{"compound": "BiN9", "space_group": "P-1, triclinic", "system": "neutral bismuth monovacancy, 40 atoms/cell", "method": "r2SCAN+D3(BJ)", "total spin moment per cell [μB]": 3, "maximum spin magnetic moment on a single atom [μB]": 0.226}
{"compound": "half-Heusler TiFeTe", "system": "chlorine replacing tellurium, 1-in-16 replacement", "method": "r2SCAN", "total spin moment per cell [μB]": 1, "maximum spin magnetic moment on a single atom [μB]": 0.287}
{"compound": "UNi4In", "space_group": "F-43m", "system": "Pb substituting for In, 1 in 4", "method": "LDA+SOC", "remark": "doubtful", "total spin moment per cell [μB]": 0.253}
{"compound": "C15 NbCo2", "space_group": "Fd-3m", "system": "Ir substituting for Nb, 1 in 8", "method": "OFR2", "remark": "doubtful", "total spin moment per cell [μB]": 7.153, "maximum spin magnetic moment on a single atom [μB]": 0.565}
{"compound": "Cs4Cl3Br", "space_group": "Pm-3m, cubic", "system": "selenium replacing bromine, 1-in-4 replacement", "method": "PBEsol", "total spin moment per cell [μB]": 1, "maximum spin magnetic moment on a single atom [μB]": 0.796}
{"compound": "Ti2HgCl4", "space_group": "P-1, triclinic", "system": "selenium replacing chlorine (site 2 of 2), 1-in-16 replacement", "method": "N12", "remark": "doubtful: a missing or small moment may come from starting with too little spin, or none", "total spin moment per cell [μB]": 0.057, "maximum spin magnetic moment on a single atom [μB]": 0.038}
{"compound": "CaGe2O5", "space_group": "P-1, triclinic", "system": "rhenium replacing germanium (site 1 of 3), 1-in-8 replacement", "method": "PBEsol", "total spin moment per cell [μB]": 3}
{"compound": "wurtzite-derived Mg2PN3", "system": "selenium replacing nitrogen (next to 2 P), 1-in-18 replacement", "method": "PBEsol", "total spin moment per cell [μB]": 1, "maximum spin magnetic moment on a single atom [μB]": 0.081}
{"compound": "CdSnO2", "space_group": "P1, triclinic", "system": "neutral tin monovacancy (site 1 of 3), 24 atoms/cell", "method": "DD-r2SCANH", "remark": "doubtful", "total spin moment per cell [μB]": 0.500, "maximum spin magnetic moment on a single atom [μB]": 0.147}
{"compound": "SnSi3O8", "space_group": "C2", "system": "neutral Si vacancy (site 1 of 2), 24-atom cell", "method": "r2SCAN+rVV10", "total spin moment per cell [μB]": 4, "maximum spin magnetic moment on a single atom [μB]": 0.805}
{"compound": "ZnO2", "space_group": "Pa-3, cubic", "system": "zirconium replacing zinc, 1-in-16 replacement", "method": "MS-PBEl", "total spin moment per cell [μB]": 2, "maximum spin magnetic moment on a single atom [μB]": 0.286}
{"compound": "ScIn2AlN4", "space_group": "P2/m, monoclinic", "system": "zinc replacing aluminum, 1-in-4 replacement", "method": "r2SCAN+D3(BJ)", "remark": "doubtful", "total spin moment per cell [μB]": 0.950}